* FeCa₂O₄ (Pbca), double counting: following, kelvin: 600: PBEsol+DMFT at 600 K, paramagnetic DMFT band gap in the paramagnetic phase 0.0 eV, max. long-lived local moment mz (DMFT, PM phase) 3.7 μB, maximum instantaneous local moment along a single axis (DMFT) 3.89 μB
* Cu₂YBaO₅ (Cmcm): r2SCAN meta-GGA ΔEf -2.1 eV atom⁻¹
* BiBaCs (Pnma): r2SCAN+rVV10 bulk modulus B0 17 GPa
* SiP2O7 (I-4): DFT (PBE) magnetic moment per atom 0.0 μ_B/atom
* VCs₂P₂ (Ibam): HSE06 hybrid DFT largest local moment 1.40 μB, magnetic polarization J 0.00 T
* WTaNaH₆ (F4̄3m): r2SCAN meta-GGA density 9.02 g/cm³, energy relative to the most stable decomposition products 173 meV per atom, cohesive energy of the solid 3.44 eV atom⁻¹
* Ti₂Ge₃B₂O₁₃ (C2): DFT (PBE) density 1.47 g/cm³, energy relative to the most stable decomposition products 65 meV per atom, cohesive energy of the solid 5.90 eV atom⁻¹
* GeTe₂ (Pna2₁): HSEsol calculated energy band gap 0.7 eV [experimental value: GeTe2 (phase not stated): optical gap = 0.81 eV (film, annealed at 120 °C, partly crystallised, Tauc plot)]
* ThGeTe (Pnma): r2SCAN meta-GGA magnetic moment per atom 0.0 μ_B/atom
* CsCo2F7 (P2/c): r2SCAN+U calculated Eg^dir 2.49 eV
* Re₃Ti₃Si₂B (P6̄2m): r2SCAN meta-GGA average volume per atom 13 A^3/atom
* Li2Hg3S4 (C2/m): r2SCAN+rVV10 calculated energy band gap 1.1 eV
* Sn₉Si₁₆O₃₀S₂₀ (P1̄): r2SCAN+rVV10 average volume per atom 18 A^3/atom
* CuAc₂CsSe₄ (I4̄2d): r2SCAN+rVV10 magnetic moment per atom 0.0 μ_B/atom
* thortveitite-type In2Ge2O7 (C2/m): r2SCAN meta-GGA elastic shear modulus 53.8 GPa, Young's modulus E 144 GPa
* Mn₃La₃Ca₂O₁₂ (P1): r2SCAN+U average volume per atom 12 A^3/atom